At the GGA-PBE level, substitutional W on the Ta site (W_Ta) in HfTaC2 (hafnium tantalum carbide) (No. 166) (25% W substitution) shows a DOS near EF (about ±0.4 eV) of 0.289 states/eV per atom.
According to r²SCAN, epsilon-Fe2N-type W2C has a DOS near EF (about ±0.4 eV) of 0.546 states/eV per atom.
According to PBE+D3(BJ), substitutional Bi on the Te site (Bi_Te) in Sn2S3Te (No. 156) (1 out of 4) has a DOS near EF (about ±0.4 eV) of 0.269 states/eV per atom.
According to LDA, LiMg2Ga intermetallic (No. 225) (remark: doubtful: the k-mesh, or the interpolation on it, may be too coarse) has a DOS near EF (about ±0.4 eV) of 0.212 states/eV per atom.
At the r²SCAN level, Hf2Pd intermetallic (No. 139) shows a DOS near EF (about ±0.4 eV) of 0.625 states/eV per atom.
According to r²SCAN, substitutional As on the Te site (As_Te) (next to 3 Re) in MoRe3S4Te4 (No. 160) (1 out of 8) (remark: doubtful: the average over energy may be far from the value at the Fermi level itself, and can even change the other way) has a DOS near EF (about ±0.4 eV) of 0.220 states/eV per atom.
At the r2SCAN+SOC level, BiSb3 (Fm-3m) (remark: doubtful) shows a DOS near EF (about ±0.4 eV) of 0.594 states/eV per atom.
According to r²SCAN, substitutional Al on the Sn site (Al_Sn) in Sr2RuSnO6 (strontium ruthenium tin oxide) (No. 87) (1 out of 4) has a DOS near EF (about ±0.4 eV) of 0.213 states/eV per atom, a spin polarization ratio near the Fermi energy of -98.34 %, a total spin magnetic moment of the cell of 9 μ_B and a largest local magnetic moment (spin contribution) of 1.305 μ_B.